Task: estimate the r2SCAN result for monoclinic (P21/c) HfO2 with Y on 6.25% of the cation sites and compensating vacancies on 1.56% of the O sites, with the dopants filling adjacent cation planes in turn, normal to the polar phase's c axis (stress-free, Hf30Y2O63 cell) (remark: not checked against measurements).
Answer: energy relative to the polar Pca21 phase -52.9 meV per formula unit

Task: estimate the LDA result for tetragonal (P42/nmc) HfO2:Eu with Eu at a cation-site fraction of 18.8% and compensating V_O at an O-site fraction of 4.69% (fully relaxed, single Hf26Eu6O61 SQS) (remark: the same calculation in r2SCAN+rVV10 missed its lab check; the polar phase is strongly distorted; a more distorted form of the stress-free polar phase is lower; the tetragonal cell is distorted, and is tetragonal only on average; nearer to cubic than to tetragonal).
Answer: energy relative to the polar Pca21 phase -106.2 meV per formula unit